Ti3Ru (Fm-3m, #225), under 2.5 GPa pressure / DFT (PBEsol) / DOS within ~0.2 eV of E_F: 1.736 states/eV per atom / mean carrier speed at the Fermi energy: 3.166 10⁵ m/s / max. atomic spin moment m_s: 0.000 Bohr magnetons / degree of spin polarisation around E_F: -9.96 %
Pt2MoS4Se2 (P-6m2, #187) / rev-vdW-DF2 / DOS within ~0.2 eV of E_F: 0.472 states/eV per atom